Calculated properties

We ran PET-OMAD-S (machine-learned potential) on InCuAg3 [Pnma] and found that its atomic volume is 16.5 A^3/atom. We ran PBEsol on Sn2PdLa8 [C2/m] and found that its lattice parameter a is 19.23 Å, its cell parameter along the b axis is 5.404 Å, its lattice parameter c is 6.868 Å, its density is 7.240 g/cm3, its average nearest-neighbor distance ⟨d_NN⟩ is 3.105 Å and its conventional unit cell angle β is 110.7 degrees. We ran PBEsol on Pb substituting for Mg (13-fold site) in Mg2Ga [P-62m] (1 in 18) (remark: doubtful) and found that its density of states within about 0.4 eV of the Fermi energy is 0.349 states/eV per atom. We ran HSE06 on the (001) surface plane of Ta2CuO6 [P-1] (11.9 Å thin film) (remark: not the ground state) and found that its calculated band gap is 3.87 eV. In the lab, bulk Ta2CuO6 (phase not stated) shows a band gap of 2.4 eV. When the (10-10) surface plane of PbHgEu [P6_3mc] (12.9 Å thin film) is calculated with r2SCAN (remark: doubtful: it includes the strain energy of another functional's geometry), the surface energy is 0.78 J m⁻². When WCo2Si2 [I4/mmm] is calculated with r²SCAN+rVV10, the atomic volume is 12.0 A^3/atom. When Zn3Mg3S2Te4 [Cm] is calculated with PBE0, the calculated maximum gap around the Fermi energy is 2.944 eV and the calculated HOMO-LUMO energy gap ΔE_HL is 2.944 eV. When the (100) surface plane of Hf2Si [I4/mcm] (13.0 Å thin film) is calculated with HSE06, the work function φ is 2.75 eV. We ran r²SCAN+SOC on the (100) surface plane of GaAgAu2Ba [I-4m2] (4.4 Å thin film) and found that its work function φ is 2.93 eV. When the (101) surface plane of Bi2SnGa2 [I4/mmm] (11.2 Å thin film) is calculated with PBEsol, the work function φ is 4.16 eV. We ran HSE06 on neutral cobalt on the gold site (next to 7 Al) in Al6Au3Co [P3m1] (40-atom supercell) and found that its density of states within about 0.4 eV of the Fermi energy is 0.174 states/eV per atom. When SnSr3BaS5 [Cm] is calculated with r2SCAN, the density is 3.981 g/cm3, the average nearest-neighbor distance ⟨d_NN⟩ is 2.941 Å, the lattice parameter a is 13.61 Å, the cell parameter along the b axis is 6.093 Å, the lattice parameter c is 9.621 Å and the conventional unit cell angle β is 134.8 degrees. We ran r²SCAN+rVV10 on Fe2Mg [P6_3/mmc] and found that its net spin moment is 1.64 μ_B/atom. When Ni2FeCa4C5 [C2/m] is calculated with LDA (remark: not the ground state), the net spin moment is 0.14 μ_B/atom. When the (110) surface plane of Mo4W5 [I4/mmm] (13.3 Å thin film) is calculated with PBEsol, the calculated band gap is 0.00 eV. When the (100) surface plane of Mo2WO6 [P4_2/mnm] (4.9 Å thin film) is calculated with r2SCAN, the average nearest-neighbor distance ⟨d_NN⟩ is 1.866 Å, the geometric slab thickness excluding atomic radii is 4.864 Å and the min. internuclear distance is 1.801 Å. We ran OFR2 on IrPdW6 [Pm-3] and found that its density of states within about 0.4 eV of the Fermi energy is 0.959 states/eV per atom. When tellurium at the arsenic position in a sheet of AsP3 (1 of 12 replaced) is calculated with r2SCAN (remark: doubtful), the ionization energy is 5.21 eV. When the (001) surface of ZrAuGa [Pnma] (11.8 Å film) is calculated with r²SCAN+D3(BJ)-ATM, the surface energy is 2.19 J m⁻². We ran PBEsol on SrZn3 [C2/m] (remark: doubtful: it relaxed to a cell whose proportions differ from the given one's by over 8%) and found that its bulk modulus K is 53 GPa. When the (100) surface plane of CrP2 [C2/m] (14.1 Å thin film) is calculated with MS1, the work function φ is 4.56 eV. When cadmium at the aluminum position in AlCu2CaS4 [I-42m] (1 of 4 replaced) is calculated with AM05 (remark: doubtful: it includes the strain energy of another functional's geometry), the substitution energy E_sub is 2.24 eV. We ran PBEsol on the (010) surface plane of ordered Sn0.5Ge0.5Se0.5Te0.5 [R3m] (6.3 Å thin film) and found that its calculated direct band gap is 0.586 eV. We ran r2SCAN on Bi substituting for Mo in MoN [P3m1] (1 in 18) and found that its density of states within about 0.4 eV of the Fermi energy is 0.527 states/eV per atom. When the (010) surface of PbCd3S4 [Cm] (8.4 Å film) is calculated with r2SCAN, the surface energy is 0.35 J m⁻². When the (001) surface plane of ordered Si0.5Sn0.5 [I2_13] (3.6 Å layer with hydrogen surface passivation) is calculated with HSE06, the calculated direct band gap is 2.695 eV. We ran r²SCAN-L on silver at the magnesium position (6-fold site) in RhMg4Ca [Pmma] (1 of 16 replaced) (remark: doubtful: it includes the strain energy of another functional's geometry) and found that its substitution energy E_sub is 0.15 eV. We ran HSE06 on Ge substituting for Al in a sheet of MgAl2Se4 (1 in 8) (remark: doubtful: it includes the strain energy of another functional's geometry) and found that its substitution energy E_sub is 2.59 eV. When W3Fe5B8 [C2] is calculated with MACE-MPA-0 (machine-learned potential), the bulk modulus K is 261 GPa. When the (001) surface of SrPtH4 [Immm] (3.5 Å film) is calculated with HSE06, the EA is 3.79 eV. When the (11-20) surface plane of AlCu5Co [R3m] (6.4 Å thin film) is calculated with r²SCAN+rVV10, the density of states within about 0.2 eV of the Fermi energy is 0.384 states/eV per atom, the spin polarization ratio near the Fermi energy is -17.59 % and the largest single-site spin moment (m_max) is 2.096 μ_B. When a 2D sheet of AlAsSiS is calculated with HSE12s (remark: doubtful), the ionization energy is 6.35 eV.